Within RPBE//rev-vdW-DF2, MoO(OH) adsorbed on the (110) facet of tetragonal-phase MoSi2 terminated by molybdenum and silicon (remark: the same calculation in rev-vdW-DF2 missed its lab check) is found to have a formation energy with Mo(s), H2O(g) and H2(g) as reference states of -0.68 eV.

Within RPBE//rev-vdW-DF2, CpAl(N(CH3)2)2 on Al/Co-terminated CoAl(110) (remark: the same calculation in rev-vdW-DF2 missed its lab check; the program warned about an electronic state) is found to have a ΔEf (reference: Al(N(CH3)2)2Cp gas) of -0.95 eV and an E_f (vs. Al(s), CH4(g), NH3(g), H2(g)) of 10.02 eV.

nitrogen incorporated in place of oxygen in the amorphous Ga2O3 network (at an O site originally bonded to Ga at 1.81 Å, Ga at 1.87 Å, Ga at 1.92 Å, Fermi level at the conduction band minimum, against ½N2 and ½O2) was studied in DD-PBE0 (remark: a learned potential made the glass; not checked against measurements, and a related check on crystals missed; one site in one model), where its energy of formation for charge state +1 equals 7.18 eV and its energy of formation for charge state -1 equals 2.65 eV.

Within r2SCAN meta-GGA, a-In-Ga-Zn-O (In:Ga:Zn = 2:1:3) containing an O_i defect (at a site where it rests at charge 0 as a peroxide ion, with O bonded to Ga at 1.91 Å, In at 2.38 Å, and O bonded to Zn at 2.01 Å, Zn at 2.02 Å, Zn at 2.15 Å, Fermi level at the conduction band minimum, against ½O2) (remark: a learned potential made the glass; not checked against measurements, and a related check on crystals missed; one site in one model) is found to have an energy of formation for charge state 0 of 0.79 eV.

the CH3CHOH adsorbate on Mo(110) was studied in rev-vdW-DF2 (remark: this method missed its lab check), where its E_form (ref. CH4(g), H2O(g), H2(g)) equals 0.98 eV.

Within optB88-vdW//rev-vdW-DF2, the Al(CH3CH(CH3)O)I adsorbate on the Al3Ti(110) slab with a terminating Al layer (remark: the same calculation in rev-vdW-DF2 missed its lab check) is found to have a formation energy relative to Al(s), CH4(g), H2O(g), HI(g) and H2(g) of -1.92 eV.

the Co(CH2CCH2) adsorbate on Co(0001) was studied in r2SCAN+rVV10//rev-vdW-DF2 (remark: the same calculation in rev-vdW-DF2 missed its lab check), where its formation energy with Co(s), CH4(g) and H2(g) as reference states equals 3.75 eV.

a single N-for-O substitution in an amorphous oxide with cation composition In:Ga:Zn = 1:1:2 (at an O site originally bonded to Zn at 1.98 Å, In at 2.11 Å, Zn at 2.13 Å, In at 2.21 Å, Fermi level at the conduction band minimum, against ½N2 and ½O2) was studied in HISS (remark: a learned potential made the glass; not checked against measurements, and a related check on crystals missed; a single hole may be bound too weakly; one site in one model), where its energy of formation for charge state 0 equals 4.84 eV.

Within HISS, a-In-Ga-Zn-O (In:Ga:Zn = 2:3:1) containing an F_i defect (at a site where it rests at charge -1 as a fluoride ion, with F bonded to Ga at 2.02 Å, Zn at 2.11 Å, Fermi level at the conduction band minimum, against ½F2) (remark: a learned potential made the glass; not checked against measurements; one site in one model) is found to have an energy of formation for charge state -1 of -3.66 eV.

a single N-for-O substitution in an amorphous oxide with cation composition In:Ga:Zn = 5:1:6 (at an O site originally bonded to Zn at 1.97 Å, In at 2.05 Å, In at 2.12 Å, Zn at 2.33 Å, Fermi level at the conduction band minimum, against ½N2 and ½O2) was studied in DD-PBE0 (remark: a learned potential made the glass; not checked against measurements, and a related check on crystals missed; one site in one model), where its energy of formation for charge state +1 equals 5.54 eV and its energy of formation for charge state -1 equals 3.59 eV.

Within r2SCAN+rVV10//rev-vdW-DF2, AlCpCl adsorbed on Al/Ni-terminated NiAl(110) (remark: the same calculation in rev-vdW-DF2 missed its lab check) is found to have an E_f (vs. Al(s), CH4(g), HCl(g), H2(g)) of 3.83 eV.

Within RPBE//rev-vdW-DF2, cyclo[CH2CHCHCHCHCH] on Si-terminated tetragonal WSi2(112) (remark: the same calculation in rev-vdW-DF2 missed its lab check) is found to have a formation energy with CH4(g) and H2(g) as reference states of 6.88 eV.

Al(CH3CH(CH2)CH3)Cp adsorbed on Al/Ir-terminated IrAl(110) was studied in r2SCAN+rVV10//rev-vdW-DF2 (remark: the same calculation in rev-vdW-DF2 missed its lab check), where its formation energy with Al(s), CH4(g) and H2(g) as reference states equals 5.69 eV.

Within rev-vdW-DF2, CH3CCH2* on Si-terminated C54-TiSi2(111) (remark: this method missed its lab check) is found to have a formation energy with CH4(g) and H2(g) as reference states of 2.27 eV.

Within DD-PBE0, a single F-for-O substitution in an amorphous oxide with cation composition In:Ga:Zn = 1:4:1 (at an O site originally bonded to Ga at 1.81 Å, Ga at 1.87 Å, Zn at 1.94 Å, Fermi level at the conduction band minimum, against ½F2 and ½O2) (remark: a learned potential made the glass; not checked against measurements; one site in one model) is found to have an energy of formation for charge state +1 of 0.38 eV and an energy of formation for charge state -1 of 0.47 eV.

Within optB88-vdW//rev-vdW-DF2, BF adsorbed on W(110) (remark: the same calculation in rev-vdW-DF2 missed its lab check) is found to have an E_form (ref. BH3(g), HF(g), H2(g)) of -2.74 eV.

Within r2SCAN meta-GGA, the F_O defect in melt-quenched amorphous InGaZnO4 (quench rate: 270 K/ps) (at an O site originally bonded to Ga at 1.82 Å, In at 2.14 Å, In at 2.32 Å, Fermi level at the conduction band minimum, against ½F2 and ½O2) (remark: a learned potential made the glass; not checked against measurements; one site in one model) is found to have an energy of formation for charge state +1 of -1.19 eV.

Within HSE06 hybrid DFT, a-In-Ga-Zn-O (In:Ga:Zn = 5:1:3) containing an O_i defect (at a site where it rests at charge 0 as a peroxide ion, with O bonded to Zn at 2.03 Å, In at 2.18 Å, In at 2.65 Å, and O bonded to In at 2.10 Å, In at 2.16 Å, Fermi level at the conduction band minimum, against ½O2) (remark: a learned potential made the glass; not checked against measurements, and a related check on crystals missed; one site in one model) is found to have an energy of formation for charge state 0 of 1.15 eV and an energy of formation for charge state -2 of -0.15 eV.

Within r2SCAN+rVV10//rev-vdW-DF2, CCO adsorbed on Ir(111) (remark: the same calculation in rev-vdW-DF2 missed its lab check) is found to have an E_form (ref. CH4(g), H2O(g), H2(g)) of 3.04 eV.

SiH2Cl(ads) on the mixed Sc–Si termination of ScSi(010) (unit cell edges c < a < b) was studied in r2SCAN+rVV10//rev-vdW-DF2 (remark: the same calculation in rev-vdW-DF2 missed its lab check; some starts fell apart, so it may be short-lived), where its E_form (ref. SiH4(g), HCl(g), H2(g)) equals -2.19 eV.

CHCHCHCCH on the Hf/N-terminated (100) surface of HfN was studied in r2SCAN+rVV10//rev-vdW-DF2 (remark: the same calculation in rev-vdW-DF2 missed its lab check; the program warned about an electronic state), where its formation energy with CH4(g) and H2(g) as reference states equals 6.27 eV.

Within RPBE//rev-vdW-DF2, CH3CHCH on the Si-terminated (111) surface of NiSi2 (remark: the same calculation in rev-vdW-DF2 missed its lab check) is found to have a formation energy with CH4(g) and H2(g) as reference states of 3.01 eV.

an interstitial H atom close to the interface of HfO2/SiO2 with Si0.75Ge0.25(001) pseudomorphically strained to Si (1.6 Å into the amorphous SiO2 from interface 4, the lower (001) face of Si0.75Ge0.25 against SiO2, bonded to 1 O at charge +1, bonded to 1 Si at charge -1, Fermi level at the VBM of Si0.75Ge0.25, against H2 molecules) was studied in r2SCAN meta-GGA (remark: one site in one model; not checked against measurements), where its formation energy for a defect charge of +1 equals 1.19 eV.

Within RPBE//rev-vdW-DF2, the CH2C(CH)O adsorbate on Ru(0001) (remark: the same calculation in rev-vdW-DF2 missed its lab check) is found to have an E_form (ref. CH4(g), H2O(g), H2(g)) of 4.30 eV.